{"compound": "tetragonal Zn2TlRb2F7", "space_group": "I4/mmm", "method": "DFT-r2SCAN", "electrons per atom (filled shells, Rb 4p)": 6.0, "band centre from the valence band top (filled shells, Rb 4p) [eV]": -8.57, "electrons per atom (filled shells, Tl 6s)": 1.9, "band centre from the valence band top (filled shells, Tl 6s) [eV]": -1.77, "electrons per atom (filled shells, Tl 6p)": 0.5, "band centre from the valence band top (filled shells, Tl 6p) [eV]": -3.40}
{"compound": "hexagonal Ga2NiY6", "space_group": "P-62m", "method": "DFT-r2SCAN", "electrons per atom (filled shells, Ga 4p)": 2.5, "band centre from the Fermi level (filled shells, Ga 4p) [eV]": -1.43}
{"compound": "orthorhombic PtRhZr4", "space_group": "Cmmm", "method": "DFT-r2SCAN", "electrons per atom (filled shells, Zr 4d)": 3.0, "band centre from the Fermi level (filled shells, Zr 4d) [eV]": -1.87, "electrons per atom (filled shells, Rh 4d)": 8.3, "band centre from the Fermi level (filled shells, Rh 4d) [eV]": -2.79, "electrons per atom (filled shells, Pt 5d)": 8.9, "band centre from the Fermi level (filled shells, Pt 5d) [eV]": -4.13}
{"compound": "tetragonal ZnAgHf", "space_group": "P4/nmm", "method": "DFT-r2SCAN", "electrons per atom (filled shells, Hf 5d)": 3.3, "band centre from the Fermi level (filled shells, Hf 5d) [eV]": -1.90, "electrons per atom (filled shells, Ag 4d)": 9.9, "band centre from the Fermi level (filled shells, Ag 4d) [eV]": -4.98, "electrons per atom (filled shells, Zn 3d)": 10, "band centre from the Fermi level (filled shells, Zn 3d) [eV]": -7.58}
{"compound": "rhombohedral CrBiTe2", "space_group": "R-3m", "method": "r2SCAN+rVV10", "electrons per atom (filled shells, Bi 6s)": 2.0, "band centre from the Fermi level (filled shells, Bi 6s) [eV]": -10.88, "electrons per atom (filled shells, Bi 6p)": 2.9, "band centre from the Fermi level (filled shells, Bi 6p) [eV]": -2.47, "electrons per atom (filled shells, Cr 3d)": 4.9, "band centre from the Fermi level (filled shells, Cr 3d) [eV]": -2.45}
{"compound": "trigonal Eu3O5H4", "space_group": "P-3m1", "method": "r2SCAN+rVV10", "electrons per atom (filled shells, Eu 5d)": 0.9, "band centre from the Fermi level (filled shells, Eu 5d) [eV]": -5.64, "electrons per atom (filled shells, Eu 4f)": 6.9, "band centre from the Fermi level (filled shells, Eu 4f) [eV]": -0.32, "electrons per atom (filled shells, O 2p)": 4.9, "band centre from the Fermi level (filled shells, O 2p) [eV]": -6.16}
{"compound": "monoclinic Hf2MgSc8", "space_group": "C2/m", "method": "DFT-r2SCAN", "electrons per atom (filled shells, Sc 3d)": 1.9, "band centre from the Fermi level (filled shells, Sc 3d) [eV]": -0.96, "electrons per atom (filled shells, Hf 5d)": 3.2, "band centre from the Fermi level (filled shells, Hf 5d) [eV]": -1.11}
{"compound": "tetragonal Ni2ZrGe3", "space_group": "I4/mmm", "method": "DFT-r2SCAN", "electrons per atom (filled shells, Zr 4d)": 3.1, "band centre from the Fermi level (filled shells, Zr 4d) [eV]": -2.50, "electrons per atom (filled shells, Ni 3d)": 8.9, "band centre from the Fermi level (filled shells, Ni 3d) [eV]": -2.56, "electrons per atom (filled shells, Ge 4s)": 1.4, "band centre from the Fermi level (filled shells, Ge 4s) [eV]": -9.49}
{"compound": "orthorhombic Y2CaGe4O12", "space_group": "Cmme", "method": "DFT-r2SCAN", "electrons per atom (filled shells, Y 4d)": 1.1, "band centre from the valence band top (filled shells, Y 4d) [eV]": -2.72, "electrons per atom (filled shells, Ge 4s)": 0.6, "band centre from the valence band top (filled shells, Ge 4s) [eV]": -7.15, "electrons per atom (filled shells, Ge 4p)": 1.0, "band centre from the valence band top (filled shells, Ge 4p) [eV]": -4.00}
{"compound": "hexagonal Ga5PdY3", "space_group": "P-62m", "method": "DFT-r2SCAN", "electrons per atom (filled shells, Ga 4p)": 2.3, "band centre from the Fermi level (filled shells, Ga 4p) [eV]": -2.87}
{"compound": "cubic ZrCa6Se8", "space_group": "Fm-3m", "method": "r2SCAN+rVV10", "electrons per atom (filled shells, Zr 4d)": 2.5, "electrons per atom (filled shells, Se 4p)": 5.2, "band centre from the valence band top (filled shells, Se 4p) [eV]": -1.68}
{"compound": "Bi2MoO4(TeO3)2", "space_group": "C2/c", "method": "r2SCAN+rVV10", "electrons per atom (filled shells, Bi 6s)": 1.8, "band centre from the valence band top (filled shells, Bi 6s) [eV]": -8.07, "electrons per atom (filled shells, Bi 6p)": 1.2, "band centre from the valence band top (filled shells, Bi 6p) [eV]": -4.08, "electrons per atom (filled shells, Mo 4d)": 3.4, "band centre from the valence band top (filled shells, Mo 4d) [eV]": -4.51}
{"compound": "triclinic C20H20I2N8", "space_group": "P-1", "method": "r2SCAN+rVV10", "electrons per atom (filled shells, I 5p)": 4.7, "band centre from the valence band top (filled shells, I 5p) [eV]": -2.62}
{"compound": "orthorhombic SnIrLa", "space_group": "Pnma", "method": "DFT-r2SCAN", "electrons per atom (filled shells, Sn 5s)": 1.3, "band centre from the Fermi level (filled shells, Sn 5s) [eV]": -7.91, "electrons per atom (filled shells, Sn 5p)": 2.6, "band centre from the Fermi level (filled shells, Sn 5p) [eV]": -3.14}
{"compound": "monoclinic Y8As4Se3", "space_group": "C2/m", "method": "r2SCAN+rVV10", "electrons per atom (filled shells, Y 4d)": 2.1, "electrons per atom (filled shells, As 4s)": 1.5, "band centre from the Fermi level (filled shells, As 4s) [eV]": -11.30, "electrons per atom (filled shells, As 4p)": 3.9, "band centre from the Fermi level (filled shells, As 4p) [eV]": -3.20, "electrons per atom (filled shells, Se 4p)": 4.6}
{"compound": "orthorhombic FeOCl", "space_group": "Pmmn", "method": "r2SCAN+U+rVV10", "electrons per atom (filled shells, Fe 3d)": 5.7, "band centre from the valence band top (filled shells, Fe 3d) [eV]": -5.72, "electrons per atom (filled shells, O 2p)": 5.2, "band centre from the valence band top (filled shells, O 2p) [eV]": -3.01, "electrons per atom (filled shells, Cl 3p)": 5.5, "band centre from the valence band top (filled shells, Cl 3p) [eV]": -1.99}
{"compound": "tetragonal NiCoFe2N", "space_group": "P4/mmm", "method": "DFT-r2SCAN", "electrons per atom (filled shells, Fe 3d)": 6.6, "band centre from the Fermi level (filled shells, Fe 3d) [eV]": -3.21, "electrons per atom (filled shells, Co 3d)": 7.7, "band centre from the Fermi level (filled shells, Co 3d) [eV]": -2.69, "electrons per atom (filled shells, Ni 3d)": 8.7, "band centre from the Fermi level (filled shells, Ni 3d) [eV]": -2.26}
{"compound": "hexagonal InMn3Sb5", "space_group": "P6/mmm", "method": "DFT-r2SCAN", "electrons per atom (filled shells, Mn 3d)": 5.8, "band centre from the Fermi level (filled shells, Mn 3d) [eV]": -2.40, "electrons per atom (filled shells, In 5s)": 1.9, "band centre from the Fermi level (filled shells, In 5s) [eV]": -4.39, "electrons per atom (filled shells, In 5p)": 1.1, "electrons per atom (filled shells, Sb 5s)": 1.8}
{"compound": "Tl2TmYS4", "space_group": "P2/m", "method": "r2SCAN+rVV10", "electrons per atom (filled shells, Tl 6s)": 1.9, "band centre from the valence band top (filled shells, Tl 6s) [eV]": -4.63, "electrons per atom (filled shells, Tl 6p)": 0.9, "electrons per atom (filled shells, Tm 5d)": 1.8, "electrons per atom (filled shells, Y 4d)": 1.8, "electrons per atom (filled shells, S 3p)": 4.7}
{"compound": "LaYSb", "space_group": "I4/mmm", "method": "r2SCAN+rVV10", "electrons per atom (filled shells, Sb 5s)": 1.5, "band centre from the Fermi level (filled shells, Sb 5s) [eV]": -9.65, "electrons per atom (filled shells, Sb 5p)": 3.7, "band centre from the Fermi level (filled shells, Sb 5p) [eV]": -2.91}
{"compound": "orthorhombic GaSrH5", "space_group": "Pnma", "method": "DFT-r2SCAN", "electrons per atom (filled shells, Ga 4s)": 0.9, "band centre from the valence band top (filled shells, Ga 4s) [eV]": -6.85, "electrons per atom (filled shells, Ga 4p)": 2.1, "band centre from the valence band top (filled shells, Ga 4p) [eV]": -2.41, "electrons per atom (filled shells, H 1s)": 1.3, "band centre from the valence band top (filled shells, H 1s) [eV]": -2.28}
{"compound": "Au4In2SnSb", "space_group": "Fmmm", "method": "DFT-r2SCAN", "electrons per atom (filled shells, Sb 5p)": 3.3, "band centre from the Fermi level (filled shells, Sb 5p) [eV]": -3.44}
{"compound": "orthorhombic NpBaLiTe3", "space_group": "Cmcm", "method": "r2SCAN+rVV10", "electrons per atom (filled shells, Ba 5p)": 6.0, "band centre from the valence band top (filled shells, Ba 5p) [eV]": -13.62, "electrons per atom (filled shells, Np 6d)": 2.0, "electrons per atom (filled shells, Np 5f)": 4.2, "band centre from the valence band top (filled shells, Np 5f) [eV]": -0.58, "electrons per atom (filled shells, Te 5s)": 1.7}
{"compound": "monoclinic CaMnAl4SiO20P3H5", "space_group": "C2/m", "method": "r2SCAN+U", "electrons per atom (filled shells, Si 3p)": 0.9, "band centre from the valence band top (filled shells, Si 3p) [eV]": -5.21, "electrons per atom (filled shells, P 3p)": 1.1, "band centre from the valence band top (filled shells, P 3p) [eV]": -6.38, "electrons per atom (filled shells, O 2p)": 5.1, "band centre from the valence band top (filled shells, O 2p) [eV]": -3.98}